First-principles data

When an In atom (bonded to 4 O at 2.14 to 2.44 Å and 1 Ga at 2.71 Å; 1.9 Å from the defect's centre; 0.3 Å into the amorphous In3GaZn2O8 from the interface) at an O vacancy (charge 0; 1.1 Å into the amorphous In3GaZn2O8 from the interface) in a stack of amorphous Al2O3 on amorphous In3GaZn2O8 is calculated with HSE06 hybrid DFT (remark: one small model of the interface; includes a wider rearrangement of the stack; atoms move off their sites), the intrinsic-atomic-orbital (IAO) charge of In (ground state) is 0.89 e.